Computed values

r²SCAN predicts that ZrRhPdAl in I-4m2 (remark: doubtful) has an electrical resistivity at 300 K of 56.3 micro-ohm cm.
HSE06 gives AuBi<sub>2</sub>Ga in R3m (1.5 GPa) an atomic volume of 31.2 Å^3/atom.
r²SCAN gives Ba<sub>2</sub>O<sub>6</sub>TaTl in Fm-3m (+0.8% strain applied along the [001] axis) (remark: without LO-TO splitting) a highest optical phonon frequency at Γ of 803 cm⁻¹.
r²SCAN predicts that Ba<sub>2</sub>CrO<sub>5</sub>STa in I4mm (remark: not the ground state) has a softest optical mode frequency at q = 0 (negative if unstable) of 44.16 cm⁻¹.
HSE06 predicts that CuHfSc<sub>2</sub> in P4/mmm has a density of states N(E) averaged over approximately E<sub>F</sub> ± 0.2 eV of 0.887 states/eV per atom and an average electron speed at the Fermi level of 3.049 10⁵ m/s.
HISS gives ordered Ga<sub>0.2</sub>Al<sub>0.8</sub>N in I-4 a m<sub>h</sub>* (harmonic average over directions) of 0.656 m_0, a shear modulus (VRH average) of 135.6 GPa, a Young's modulus E in the Hill approximation of 338.0 GPa, an elastic constant C<sub>11</sub> of 367.5 GPa, an elastic constant C<sub>12</sub> of 126.6 GPa and an elastic constant C<sub>13</sub> of 171.5 GPa.
r²SCAN+D3(BJ)-ATM predicts that ordered LuAl<sub>0.5</sub>Ga<sub>0.5</sub>WO<sub>6</sub> in P-3 has an average ε<sub>∞</sub> of 4.345, a zero-frequency electronic refractive index (directional average) of 2.084 and a n<sub>e</sub> − n<sub>o</sub> of -0.064.
HSE06 predicts that As<sub>2</sub>O<sub>6</sub>Pb in P-31m has a calculated band gap of 3.55 eV.
SevenNet-0 (machine-learned potential) gives GaNSc<sub>3</sub> in Pm-3m a shear modulus (VRH average) of 55.24 GPa, a Young's modulus E in the Hill approximation of 142.5 GPa, an elastic constant C<sub>11</sub> of 224.4 GPa, an elastic constant C<sub>12</sub> of 57.12 GPa, an elastic constant C<sub>44</sub> of 41.59 GPa and a ν<sub>H</sub> of 0.290.
HLE16 predicts that BaSrAgBi in F-43m has a calculated band gap of 0.28 eV.
LDA gives InScO3 in P63/mmc (on the lattice of InGaO3) a calculated band gap of 3.14 eV.
HSE06 gives InNiRhSc in Imm2 a calculated band gap of 0.00 eV.
HSE06 gives Mg3HfTi2Ir3Ga3 in Imm2 a mean bond length at the Hf site for 8-fold coordination of 2.772 Å.
PET-OMAD-S (machine-learned potential) gives B2 ScPt in Pm-3m a shear modulus (VRH average) of 40.80 GPa, a Young's modulus E in the Hill approximation of 111.3 GPa, an elastic constant C<sub>11</sub> of 168.4 GPa, an elastic constant C<sub>12</sub> of 121.6 GPa, an elastic constant C<sub>44</sub> of 59.25 GPa and an ω<sub>max</sub>(Γ) of the simulation cell of 229.9 cm⁻¹.
r²SCAN+rVV10 predicts that LuTaP2 in P63/mmc has a density of states N(E) averaged over approximately E<sub>F</sub> ± 0.2 eV of 0.051 states/eV per atom.
GAM gives In2GaAlP4 in P3m1 a softest optical mode frequency at q = 0 (negative if unstable) of 51.76 cm⁻¹.